First-principles data

Compound  System  Method  Remark  Result
aqueous Si-Ge scission with OH⁻ as the etching species (Si(GeH3)(OH)2-GeH3 cluster for SiGe)  6 additional explicit water molecules, 1 M etchant, associative mechanism  PBE0-D3(BJ)/SMD//B3LYP-D4  this method missed its lab check  relative Gibbs energy of the pre-reactive complex (25 °C, separated reactants as zero) -28.2 kJ mol⁻¹; ΔG_TS1 referenced to the separate reactants (Si–O bond making and H transfer, T = 25 °C) 34.6 kJ mol⁻¹; free energy of intermediate 1 (adduct) at 25 °C with respect to the separated reactants 5.2 kJ mol⁻¹; Gibbs free energy change ΔG on going from the separated reactants to the second TS (Si–Ge scission) at 25 °C 7.5 kJ mol⁻¹; relative free energy of the bond-cleaved second intermediate bearing a new group on its center (25 °C, sum of isolated reactants set to zero) -32.8 kJ mol⁻¹; G(TS3, H transfer) − G(isolated reactants) at 25 °C -26.9 kJ mol⁻¹
H2O2-induced oxidation in water of the Ge–Si linkage in a GeH2(SiH3)–SiH3 cluster representing SiGe  4 additional explicit water molecules, 1 M etchant, stepwise oxidation  ωB97M-V/C-PCM//B3LYP-D4  this method missed its lab check  relative Gibbs energy of the pre-reactive complex (25 °C, separated reactants as zero) 37.2 kJ mol⁻¹; relative Gibbs energy of the intermediate (bond unbroken, 25 °C, separated reactants = 0) 110.5 kJ mol⁻¹; Gibbs energy of the second transition state relative to the separated reactants (Ge-O forms, Ge-Si breaks, O-O breaks and H transfer, 25 °C) 130.9 kJ/mol; product-complex free energy at 25 °C, referenced to the free reactants -390.3 kJ mol⁻¹
oxidation of the Si–Ge bond in SiH3-GeH3 (a cluster model of SiGe) by aqueous H2O2 in the presence of NH3  nonconcerted oxidation, 3 additional explicit H₂O, 1 M preformed etchant complex  LC-ωPBE-D3(BJ)/SMD//B3LYP-D4  this method missed its lab check  relative Gibbs energy of the pre-reactive complex (25 °C, separated reactants as zero) 26.2 kJ mol⁻¹; relative Gibbs energy of TS1 (Si-O formation, 25 °C, separated reactants taken as zero) 60.1 kJ mol⁻¹; ΔGIM relative to the sum of the isolated reactants (adduct intermediate, T = 25 °C) 59.0 kJ mol⁻¹; G(TS2) − G(separated reactants) at 25 °C (TS2: Ge–O formation, Si–Ge and O–O cleavage, H transfer) 102.3 kJ mol⁻¹; product-complex free energy at 25 °C, referenced to the free reactants -391.3 kJ mol⁻¹
the aqueous cleavage of the Ge-O bond of GeH2(SiH3)-OH (a cluster model of SiGe) by water  3 further explicit waters, in pure water, associative path  PBE0-D3(BJ)/SMD//B3LYP-D4  this method missed its lab check  relative Gibbs energy of the pre-reactive complex (25 °C, separated reactants as zero) 10.8 kJ mol⁻¹; ΔGIM relative to the sum of the isolated reactants (adduct intermediate, T = 25 °C) 98.5 kJ mol⁻¹; product-complex free energy at 25 °C, referenced to the free reactants 9.5 kJ mol⁻¹
aqueous cleavage of the Si-Si bond of SiH2-Si on an edge of a ten-atom cage cut from silicon and capped with H, as on a (100) face (a cluster model of silicon) by acid hydrolysis with H3O⁺  3 extra explicit H2O, [etchant] = 1 M, direct route, no adduct  ωB97M-V/SMD//B3LYP-D4  this method missed its lab check; probably too high, as the hydronium must stay beside the bond  relative Gibbs energy of the pre-reactive complex (25 °C, separated reactants as zero) 33.9 kJ mol⁻¹; transition-state free energy relative to infinitely separated reactants at 25 °C (Si–O bond forms as Si–Si bond breaks, with 2 H transfers) 170.2 kJ mol⁻¹; product-complex free energy at 25 °C, referenced to the free reactants 5.6 kJ mol⁻¹
Si(CH3)(OH)2–OSiH3 + H3O⁺(aq) (Si–O acid hydrolysis, low-k OSG cluster model)  1 further explicit water, etchant at 1 mol/L, associative path  r2SCAN-D4/SMD//B3LYP-D4  this method missed its lab check; with so few waters the separated reactants lie too high, so the etchant seems too reactive  relative Gibbs energy of the pre-reactive complex (25 °C, separated reactants as zero) 18.5 kJ mol⁻¹; ΔG_TS1 referenced to the separate reactants (Si–O bond making and H transfer, T = 25 °C) 79.5 kJ mol⁻¹; ΔGIM relative to the sum of the isolated reactants (adduct intermediate, T = 25 °C) 80.7 kJ mol⁻¹; Gibbs free energy ΔG at 25 °C of the second transition state, in which the Si–O bond breaks and H is transferred, referenced to infinitely separated reactants 84.5 kJ mol⁻¹; product-complex free energy at 25 °C, referenced to the free reactants 41.6 kJ mol⁻¹
Si(OH)F2–OSiH3 + H2O (aqueous Si–O cleavage, SiO2 cluster model)  no explicit water beyond the model, etchant concentration 1 mol·L⁻¹, associative mechanism  ωB97M-V/SMD//B3LYP-D4  this method missed its lab check  relative Gibbs energy of the pre-reactive complex (25 °C, separated reactants as zero) 2.7 kJ mol⁻¹; relative Gibbs energy of TS1 (Si-O formation, 25 °C, separated reactants taken as zero) 30.3 kJ mol⁻¹; ΔGIM relative to the sum of the isolated reactants (adduct intermediate, T = 25 °C) 28.9 kJ mol⁻¹; Gibbs free energy ΔG at 25 °C of the second transition state, in which the Si–O bond breaks and H is transferred, referenced to infinitely separated reactants 120.7 kJ mol⁻¹; product-complex free energy at 25 °C, referenced to the free reactants 21.7 kJ mol⁻¹
scission of the silicon–oxygen bond of Si(OH)3-OC(O)CH3, a cluster model of deposited SiO2, by HF in water  3 additional explicit water molecules, 1 M etchant, associative mechanism  r2SCAN-D4/SMD//B3LYP-D4  this method missed its lab check  relative Gibbs energy of the pre-reactive complex (25 °C, separated reactants as zero) 9.7 kJ mol⁻¹; Gibbs activation energy ΔG‡ of TS1 measured from the separate reactants (2 H transfers with formation of the Si-F bond, 25 °C) 31.7 kJ mol⁻¹; free energy of intermediate 1 (adduct) at 25 °C with respect to the separated reactants 4.2 kJ mol⁻¹; TS2 free energy referenced to the free reactants (H-transfer step, T = 25 °C) -1.4 kJ mol⁻¹; ΔG(separated reactants → adduct Int2) at 25 °C -1.6 kJ mol⁻¹; product-complex free energy at 25 °C, referenced to the free reactants -29.4 kJ mol⁻¹
silicon nitride wet-etch step in which water, aided by H3PO4, cleaves the Si-N bond of the model cluster Si(OH)3-NHSi(NH2)3 in aqueous solution  3 additional explicit water molecules, 1 M etchant, associative mechanism  r2SCAN-D4/SMD//B3LYP-D4  this method missed its lab check  relative Gibbs energy of the pre-reactive complex (25 °C, separated reactants as zero) -32.6 kJ mol⁻¹; relative Gibbs energy of TS1 (Si-O formation, 25 °C, separated reactants taken as zero) 21.8 kJ mol⁻¹; free energy of intermediate 1 (adduct) at 25 °C with respect to the separated reactants 16.8 kJ mol⁻¹; ΔG(separated reactants → adduct Int2) at 25 °C 26.5 kJ mol⁻¹; G(TS3, H transfer) − G(isolated reactants) at 25 °C 27.5 kJ mol⁻¹; ΔG(separated reactants → adduct IM3) at 25 °C 9.1 kJ mol⁻¹
acid hydrolysis of the Si-O bond of Si(CH2CH2CF3)(OH)2-OSiH3 by H3O⁺ in water (cluster model of a low-k film or silane monolayer)  3 additional explicit water molecules, 1 M etchant, associative mechanism  ωB97M-V/C-PCM//B3LYP-D4  this method missed its lab check; probably too high, as the hydronium must stay beside the bond  relative Gibbs energy of the pre-reactive complex (25 °C, separated reactants as zero) 43.8 kJ mol⁻¹; Gibbs activation energy ΔG‡ of TS1 measured from the separate reactants (2 H transfers with formation of the Si-O bond, 25 °C) 95.4 kJ mol⁻¹; ΔGIM relative to the sum of the isolated reactants (adduct intermediate, T = 25 °C) 83.0 kJ mol⁻¹; Gibbs free energy ΔG at 25 °C of the second transition state, in which the Si–O bond breaks and H is transferred, referenced to infinitely separated reactants 102.5 kJ mol⁻¹; product-complex free energy at 25 °C, referenced to the free reactants 58.0 kJ mol⁻¹
wet-chemical oxidation by aqueous AcOOH of the Si-C bond of Si(OH)2F-CH2SiH3, a cluster representing SiC or SiCO  3 additional explicit water molecules, 1 M etchant, stepwise oxidation  LC-ωPBE-D3(BJ)/SMD//B3LYP-D4  this method missed its lab check  relative Gibbs energy of the pre-reactive complex (25 °C, separated reactants as zero) 17.4 kJ mol⁻¹; ΔGIM relative to the sum of the isolated reactants (adduct intermediate, T = 25 °C) 66.6 kJ mol⁻¹; free-energy barrier height of TS2 vs. free reactants (C–O made, Si–C and O–O broken, H transferred), 25 °C 175.4 kJ mol⁻¹; product-complex free energy at 25 °C, referenced to the free reactants -294.3 kJ mol⁻¹
reaction of Si(OSiH3)2(SiH3)-H with water, assisted by NH3, in aqueous solution that breaks the Si-H bond (a cluster representing silicon's native oxide)  3 additional explicit water molecules, 1 M etchant, associative mechanism  ωB97M-V/C-PCM//B3LYP-D4  this method missed its lab check  relative Gibbs energy of the pre-reactive complex (25 °C, separated reactants as zero) 43.3 kJ mol⁻¹; ΔG_TS1 referenced to the separate reactants (Si–O bond making and H transfer, T = 25 °C) 51.4 kJ mol⁻¹; ΔGIM relative to the sum of the isolated reactants (adduct intermediate, T = 25 °C) 34.5 kJ mol⁻¹; free energy of the second transition state (Si–H bond breaking and hydrogen transfer) with respect to the isolated reactants at 25 °C 69.7 kJ mol⁻¹; product-complex free energy at 25 °C, referenced to the free reactants -72.3 kJ mol⁻¹